DFT results

When an In atom (bonded to 5 O; 3.97 Å from the defect) at an O vacancy (charge +2; the missing O was bonded to 1 In, 1 Ga and 1 Zn; nearest metals Ga at 2.2 Å, In at 2.3 Å, Zn at 2.3 Å, Zn at 2.7 Å and Zn at 3.2 Å) in InGaZnO4 quenched into the amorphous state at 3 K ps⁻¹ is calculated with HSE06 on r2SCAN geometries (remark: such values missed their lab check, which had only other elements; a learned potential made the glass), the ¹¹⁵In NQCC (C_Q) is -166 MHz.